First-principles data

[HISS] Si on In's site near the interface of amorphous HfO2 on amorphous In2O3, 3.1 Å into the amorphous In2O3 from interface 1 (remark: one site in one model; a metastable level in HSE06; the glass itself may hold the carrier; includes a wider rearrangement of the stack; the same calculation in HSE06 missed its lab check): (+3/+2) charge transition level above the a-In2O3 VBM = 2.50 eV